Simulation summary

formula, space group, case, theory, remark, result
"atomically rough fcc Cu(111) (Cu adatoms on random lattice sites, θ = 0.5 ML)", -, "mean value from 2 model surfaces, 89 Å² per periodic surface cell", LAK + Boltzmann transport, the same calculation in r2SCAN missed its lab check, "fraction of drift momentum lost in surface scattering, 1 - p (0 if specular) 0.568; dρ/d(1/t) per surface in the thick-film limit 6.67 μΩ cm nm"
"β-Ga₂O₃(-201) slab in vacuum (6 cation layers, bulk space group C2/m)", -, "2×1 slab with HF adsorbed on both sides, 4 per 45 Å² on each, indexed to a 12.2 × 3.0 × 5.8 Å cell", r²SCAN+rVV10, not checked against measurements; sensitive to the arrangement of H; the k-mesh can miss a band edge, two-surface average ionization energy (IE) 6.86 eV; mean of the top- and bottom-surface EAs 3.58 eV; calculated band-gap energy (counting any surface states) 3.3 eV
"MoO₂I₂ + HI → MoO(OH)I₃ (addition, gas phase)", -, -, PW6B95-D3(BJ)//ωB97X-D3(BJ), "not checked against measurements; part of the path wasn't followed, so the barrier may be higher", "enthalpy of activation at 298 K (singlet pathway, from separated reactants) 48.2 kJ mol⁻¹"
gaseous SeCl(SH), -, name: chloro(sulfanyl)selenium, ωB97M-V//ωB97X-D3(BJ), -, Se 4p AO contribution to the excess-electron MO (optimized anion) 63 %; S 3p AO contribution to the excess-electron MO (optimized anion) 20 %; Cl 3p AO contribution to the excess-electron MO (optimized anion) 14 %; root-mean-square orbital radius r_rms of the excess electron (relaxed anion) 2.0 angstrom
gas-phase abstraction from Zn(C₂H₅)₂ by OH to form Zn(CH₃CH)(C₂H₅) and H₂O, -, -, transition-state theory with Eckart tunneling on ωB97M-V//ωB97X-D3(BJ), "in ωB97M-V at 300 °C it's limited by collisions, so only an upper bound; overstated, as the saddle lies below the reactants", log10(k∞/k_coll) at 100 °C 0.0; log10(k∞/k_coll) at 200 °C 0.0; log10(k∞/k_coll) at 300 °C -0.1; log10(k∞/k_coll) at 400 °C -0.2
EI fragmentation CoCl₂(OH₂) + e⁻ → [H₂O]⁺ + CoCl₂ + 2e⁻ (gas phase), -, -, ωB97M-V//ωB97X-D3(BJ), not checked against measurements, thermochemical threshold at 0 K 13.17 eV
aqueous [Ni(HO₂)(OH)(H₂O)₄] complex, -, "octahedral, triplet, ligand bound by 1 O, protonated at O; ligand, in any protonation state: peroxide", B3LYP-D4/C-PCM with no outer waters, -, maximum harmonic vibrational wavenumber 3829 cm⁻¹
TaN adsorbed on N-terminated ε-TaN(10-11), -, -, optB88-vdW//rev-vdW-DF2, the same calculation in rev-vdW-DF2 missed its lab check, "energy of formation from Ta(s), NH₃(g) and H₂(g) -0.61 eV"
VAl₁₀, Fd-3m, -, RPBE//rev-vdW-DF2, not checked against measurements, harmonic-level free energy change on formation from the elements at 200 °C -0.080 eV per atom; harmonic-level free energy change on formation from the elements at 300 °C -0.077 eV per atom; harmonic-level free energy change on formation from the elements at 400 °C -0.075 eV per atom
Nb, Im-3m, "jump of one solute Pt atom into a neighboring Nb vacancy, 2.86 Å jump with fractional vector 0.5, 0.5, 0.5", r²SCAN + a wind-force scattering model, this method missed its lab check; its sign is often wrong in transition metals, electron-wind coefficient K = Z*_wind ρ for current along the jump (negative for a push along the electron flow) 57 μΩ cm
perovskite SrTiO3 with 4 Ba for Sr in 8 formula units, -, "one quasi-random cell, (001) film at +3% biaxial strain, space group Ama2, pseudocubic axes a ≤ b, single domain at 0 K and fixed strain", r²SCAN+rVV10 with PBEsol's Born charges and ε∞, "this method missed its lab check; for one orientation of the dopants; the cell is polar, so this may be a frozen ferroelectric's response; omits the quantum motion that keeps real SrTiO3 non-polar", mean static dielectric constant ε0 44.8; static out-of-plane permittivity 67.1; static κ along the a axis 33.6; εb(0) 33.6; total (ionic + electronic) dielectric constant in the c direction 67.1
pair of neutral Ge and Mo atoms in vacuum, -, lowest-energy electronic solution found, scalar-relativistic r²SCAN, -, excitation energy from the lowest to the next electron configuration found at 0.3 Å 0.43 eV; excitation energy from the lowest to the next electron configuration found at 0.35 Å 0.43 eV; excitation energy from the lowest to the next electron configuration found at 0.4 Å 0.43 eV; excitation energy from the lowest to the next electron configuration found at 0.45 Å 0.45 eV; excitation energy from the lowest to the next electron configuration found at 1.1 Å 0.46 eV; excitation energy from the lowest to the next electron configuration found at 1.2 Å 0.37 eV
aqueous-phase reaction of HF₂⁻ with Si(SiH₃)₂(OH)-SiH₃ (Si cluster model) that breaks the Si-Si bond, -, "associative pathway, 4 additional explicit waters, etchant concentration 1 mol/L", ωB97M-V/C-PCM//B3LYP-D4, this method missed its lab check, maximum Gibbs energy rise from the reactants or any minimum to a later transition state at 25 °C 70.7 kJ mol⁻¹; log10(k_Eyring/s⁻¹) per bond at 25 °C with 1 mol/L etchant 0.4
am-InGaZnO₄, -, "Zn atom (bonded to 4 O; 1.74 Å from the defect) at an O vacancy (charge 0; the missing O was bonded to 2 In and 1 Zn; nearest metals Zn at 1.7 Å, In at 1.8 Å, In at 2.2 Å, Zn at 2.7 Å and Zn at 3.1 Å)", DFT (r2SCAN), such values missed their lab check; a learned potential made the glass, ⁶⁷Zn quadrupolar coupling constant C_Q -10.6 MHz; asymmetry parameter η of the electric field gradient tensor 0.89
H–O bond scission of OH* to H* + O* over Pt(111), -, -, rev-vdW-DF2, not checked against measurements, reaction energy at infinite separation of the adsorbed species -0.03 eV
vapor-phase TiCl₃(OH) splitting into neutral TiCl₃ and OH fragments, -, -, PBE0-D3(BJ)//ωB97X-D3(BJ), not checked against measurements, bond dissociation energy (BDE) at 0 K 4.25 eV